{"formula": "cyclopentadienyl adsorbates on iridium (100)", "case": "1.19 nm² cell", "xc": "rev-vdW-DF2", "remark": "a forced packing, past saturation", "work function Φ at 4.2 nm⁻² [eV]": 4.14, "mean Bader partial charge summed over each adsorbate, at 4.2 adsorbates per square nanometer [e]": -0.25}
{"formula": "cobalt monosilicide (CoSi)", "sg": "P2_13", "case": "freestanding 0.76-nm-thick (111)-oriented thin film, 12 atomic layers, unlike faces with the top one Co-terminated and cut 0.71 Å above the next Si layer, with 3 H atoms/nm² adsorbed in an ordered layer on the top face", "xc": "RPBE on rescaled r²SCAN geometries", "remark": "this method missed its lab check on elements' work functions", "WF (avg. of top and bottom faces) [eV]": 4.66}
{"formula": "adsorbed CHC on Al/Cu-terminated θ-CuAl2(101)", "case": "1.41 nm² cell", "xc": "rev-vdW-DF2", "remark": "the surface itself rearranges; lies above a mixture of thinner and denser layers in rev-vdW-DF2", "work function Φ at 7.1 nm⁻² [eV]": 3.83, "mean Bader partial charge summed over each adsorbate, at 7.1 adsorbates per square nanometer [e]": -2.03, "work function Φ at 9.9 nm⁻² [eV]": 3.39, "mean Bader partial charge summed over each adsorbate, at 9.9 adsorbates per square nanometer [e]": -1.61}
{"formula": "an adlayer of C2H5 on Al/Cu-terminated η2-CuAl(001) (axes b < c < a)", "case": "1.23 nm² cell", "xc": "rev-vdW-DF2", "work function Φ at 6.5 nm⁻² [eV]": 4.49, "mean Bader partial charge summed over each adsorbate, at 6.5 adsorbates per square nanometer [e]": -0.68, "work function Φ at 8.1 nm⁻² [eV]": 4.50, "mean Bader partial charge summed over each adsorbate, at 8.1 adsorbates per square nanometer [e]": -0.66}
{"formula": "elemental ruthenium (Ru)", "sg": "P6_3/mmc", "case": "freestanding 0.68-nm-thick (11-20)-oriented thin film, 5 atomic layers, with 5 N atoms/nm² adsorbed in an ordered layer on the top face", "xc": "r2SCAN", "remark": "this method missed its lab check on elements' work functions; magnetic here, unlike the bulk, perhaps spuriously", "WF (avg. of top and bottom faces) [eV]": 4.71}
{"formula": "layer of adsorbed C2H5 on Al-terminated D0₂₃-ZrAl3(110)", "case": "1.47 nm² cell", "xc": "rev-vdW-DF2", "remark": "the surface itself rearranges; at best metastable in rev-vdW-DF2; may be far too high, as forms that rebuild the surface were set aside", "work function Φ at 8.8 nm⁻² [eV]": 4.21, "mean Bader partial charge summed over each adsorbate, at 8.8 adsorbates per square nanometer [e]": -0.74, "work function Φ at 10.2 nm⁻² [eV]": 4.12, "mean Bader partial charge summed over each adsorbate, at 10.2 adsorbates per square nanometer [e]": -0.73}
{"formula": "PdSi", "sg": "Pnma", "case": "free-standing 1.38 nm thick (010) film, 8 atomic layers", "xc": "PBEsol on rescaled r²SCAN geometries", "remark": "this method missed its lab check on elements' work functions", "WF [eV]": 4.71}
{"formula": "S-adsorbed Cu(100) (θ = 15.8 S/nm², initially adsorbate-free surface)", "case": "1.01 nm² cell", "xc": "r²SCAN+rVV10", "remark": "a rebuilt layer, which a real surface needn't reach; this method missed its lab check on level shifts", "work function (WF) [eV]": 5.58, "ΔΦ relative to the unmodified surface [eV]": 0.98}